Compound  Space group  Case  Theory  Remark  Work function [eV]
PdNiAuIn2  P3m1  (11-20) surface, 8.8 Å film  BEEF-vdW  -  4.6
LaCoPdP2  -  thin film exposing the (110) face, about 8 Å thick ({100} on the underlying tetragonal axes), with Ru for the outermost Co  optB88-vdW  -  3.9
Zr2SbP  P63/mmc  (11-20) surface, 3.8 Å film  BEEF-vdW  -  4.8
InBi3Te4 (1 0 0)  I4/mmm  12.8 Å film  DFT (r2SCAN)  -  4.1
CaPtGe (0 0 1)  P2_13  12.9 Å film  DFT-PBEsol  -  3.9
Y2InSn2  P4/mbm  (100) surface, 7.7 Å film  r2SCAN+D3(BJ)-ATM  -  3.5
MoPd5  -  thin film exposing the (10-10) face, about 8 Å thick ({11-20} on the underlying hexagonal axes), with Ni for the outermost Pd  WC  -  4.5
Sr2Rh  Fm-3m  (311) surface, 10.9 Å film  optB88-vdW  doubtful: the cells may differ in a second way, such as a distortion that only some of them made, so their differences needn't come from the stated change  1.2
zinc indium selenide  -  point defect Cu(Zn) in a sheet, 1 in 4  DFT (r2SCAN)  doubtful  6.5
Ni3Au2CuSn6 (11-20)  P-31m  10.6 Å film  DFT (r2SCAN)  -  4.5
LuPtAl  Pnma  (010) surface, 8.7 Å film  hybrid DFT (HSE06)  -  4.1
Nb2V3Fe (10-10)  P6_3/mmc  4.3 Å film  DFT (r2SCAN)  -  4.1
La2Ru2Al (1 0 0)  Immm  8.0 Å film  rev-vdW-DF2  -  3.3
TaRhP  Pnma  (001) surface, 14.3 Å film  DFT-PBEsol  -  4.4
TaSnS4  P2_1/m  2D form, 1 layer  MVS  -  5.8
Ge3Se4 (1 1 0)  C2/m  3.6 Å film  DFT (LDA)  -  4.7